Computed values

* rhombohedral intermetallic La3Pt2 (R-3), neutral La vacancy defect (5-fold site), 30-atom supercell, La-rich conditions: r2SCAN+SOC (remark: doubtful: it includes the strain energy of another functional's geometry) formation energy 0.80 eV
* tetragonal intermetallic Hf4NiAl (P4/mcc), neutral Hf vacancy defect, 24-atom supercell, elemental reference states: hybrid DFT (HSE06) (remark: doubtful: it includes the strain energy of another functional's geometry) formation energy 2.30 eV